According to PBEsol+DMFT, trigonal V₆CN₂ (P312, no. 149) has a largest screened d-shell local moment in the paramagnetic phase of 0.116 Bohr magnetons, a largest equal-time local magnetic moment of any d shell of 1.803 Bohr magnetons and a quasiparticle mass renormalization of 1.274.